Computed values

1. Y₃Fe₇Cu₂ [R-3m]: r2SCAN meta-GGA magnetization M 1.25 μB per atom
2. MnCo8 [I4/mmm]: r2SCAN meta-GGA magnetization M 2.00 μB per atom
3. Ag2TcF7 [C2/c]: r2SCAN meta-GGA magnetization M 0.00 μB per atom
4. Sc₆Zr₂Ti [P4₂/mnm]: r2SCAN meta-GGA magnetization M 0.00 μB per atom
5. Cs2PuBr2Cl4 [I4/mmm]: r2SCAN+U magnetization M 0.00 μB per atom
6. LiMnHfS₄ [Imma]: r2SCAN meta-GGA magnetization M 0.00 μB per atom
7. scheelite-type RbRuO₄: r2SCAN meta-GGA magnetization M 0.00 μB per atom
8. Fe2(OH)3Cl [C2/m]: r2SCAN+U magnetization M 0.00 μB per atom
9. La3AgZn2 [P4/mmm]: r2SCAN meta-GGA magnetization M 0.10 μB per atom
10. UNi₂Ge₂ [I4/mmm]: r2SCAN meta-GGA magnetization M 0.00 μB per atom
11. TiAl [Pmma]: r2SCAN meta-GGA magnetization M 0.00 μB per atom
12. Cs₂Na₂BaF₇ [C2/m]: r2SCAN meta-GGA magnetization M 0.08 μB per atom
13. MnS₂ [Pmn2₁]: r2SCAN+rVV10 magnetization M 0.00 μB per atom
14. NbMnNi2 [P4/mmm]: r2SCAN meta-GGA magnetization M 0.47 μB per atom
15. MgCoPd6 [P4/mmm]: r2SCAN meta-GGA magnetization M 0.41 μB per atom
16. PtIn₇GeO₈ [F-43m]: r2SCAN meta-GGA magnetization M 0.00 μB per atom